Crystal & Symmetry & Case & Functional & Remark & Result \\
\hline
wurtzite Al0.75Sc0.25N with 8.33% B on the cation sublattice & - & single-domain (0001) epitaxial film, -1% biaxial strain, alloy modeled by one Al32Sc12B4N48 SQS & r2SCAN meta-GGA & not checked against measurements & elastic constant C11 313 GPa; elastic constant C12 145 GPa; elastic constant C13 123 GPa; elastic constant C33 272 GPa; elastic constant C44 95 GPa \\
amorphous HfO2 with 6.7 OH per nm² & - & tetrakis(tert-butoxo)hafnium adsorbed on a full inhibitor layer of aniline (bound by aniline + OH* → C6H6N* + H2O; 4.2 per nm²), less one molecule per cell,, 1.19 nm² cell & transition-state theory on rev-vdW-DF2//r2SCAN+rVV10 & not checked against measurements; crowded by its periodic images; one patch of a glass that a learned potential made; with estimated vibrations & log10 of the rate constant of molecular desorption in s⁻¹ (150 °C) 11.4 \\
a-GaZnO (Ga:Zn = 1:5) & - & Zn atom (bonded to 3 O and 1 H; to 4 O without the defect; 1.75 Å from the defect) at an O vacancy holding two H (charge 0; as two H on metals; the missing O was bonded to 4 Zn; nearest metals Zn at 1.7 Å, Zn at 1.8 Å, Zn at 2.8 Å, Zn at 2.9 Å and Zn at 3.7 Å) & HSE06 on r2SCAN geometries & such values missed their lab check; a learned potential made the glass & quadrupole coupling C_Q of ⁶⁷Zn 17.0 MHz \\
elementary step TaI5(ads) + Al(ads) → TaI4(ads) + AlI(ads) on the Al-terminated (110) surface of Al3Ta & - & - & rev-vdW-DF2 & this method missed its lab check; close to its periodic image, so may depend on the cell's size & activation barrier from the separately adsorbed reactants 0.00 eV \\
N(CH3)2 transfer from adsorbed Al(N(CH3)2)2Cl to the Al-terminated Al3Ti(110) surface to leave adsorbed Al(N(CH3)2)Cl & - & - & rev-vdW-DF2 & - & Al-N distance in the transition state (breaking bond) 2.83 Å; magnitude of the transition state's imaginary frequency (rigid slab) 163 cm-1; net Bader charge on the adsorbate in the transition state -1.39 e; zero-point correction to the forward barrier -0.04 eV \\
wurtzite Ga0.75Sc0.25N with 12.5% Lu on the cation sublattice & - & zero pressure, one Ga30Sc12Lu6N48 SQS, single-domain state & r2SCAN meta-GGA & not checked against measurements & elastic constant C11 266 GPa; elastic constant C12 139 GPa; elastic constant C13 122 GPa; elastic constant C33 201 GPa; elastic constant C44 78 GPa \\
cobalt aluminide & No. 221 & substrate-free layer, 0.4 nm thick, parallel to the (110) plane, 2 monolayers, 300 K, transport along [1-10] & DFT (PBEsol) & not checked against measurements; functionals differ widely on its moments & ballistic conductance per width 7.21 G₀/nm; ballistic conductance per cross-sectional area 1.40 ×10¹⁵ S/m²; ratio to the bulk's ballistic conductance per area 3.21; ratio to the bulk's conductivity (at the same constant relaxation time) 2.04; share of the ballistic conductance in the majority spin channel 42 % \\
a shorted capacitor of tetragonal (P4mm) BaTiO3 (001) between Pt(001) electrodes & - & 9 cation planes thick, ending in TiO2, fcc Pt strained to fit the film, abrupt single-domain model, polarity named as it started & r2SCAN+rVV10 & not checked against measurements; the film is so thin that its interfaces distort its middle; the film lost most of its polarization as it relaxed; carriers spilled into the film in r2SCAN+rVV10, so barriers and fields reflect a pinned band edge, not the interface & out-of-plane electric field in the film (negative if it opposes the polarization) -0.3 MV/cm \\